rev-vdW-DF2 run on CNI (R3m) finished: cell volume per atom = 25.4 A^3/atom